With r2SCAN, we obtain for Hf2Si3N5 [I4/mmm] a mean density of states in a window of roughly ±0.2 eV centred on E$_{F}$ of 0.179 states/eV per atom.